DFT results

[DFT (LDA)] orthorhombic SrTaNb₂O₆ (Amm2, no. 38), -2% biaxial strain in the (100) plane (remark: doubtful): energy relative to the unstrained cell = 11.97 meV/atom
[PET-OMAD-S (machine-learned potential)] TlAg3Se2 (C2/m), -2.4% biaxial strain in the (001) plane: energy relative to the unstrained cell = 4.690 meV/atom, mean in-plane stress, positive in tension = -1.411 GPa
[CHGNet 0.3.0 (machine-learned potential)] tetragonal CdAs₂ (I4₁22, no. 98), +3% biaxial strain in the (001) plane: energy relative to the unstrained cell = 2.810 meV/atom, mean in-plane stress, positive in tension = 0.579 GPa
[MACE-MPA-0 (machine-learned potential)] Ti2IrPdSi4 (Pm), -3% biaxial strain in the (001) plane: energy relative to the unstrained cell = 13.46 meV/atom, mean in-plane stress, positive in tension = -4.975 GPa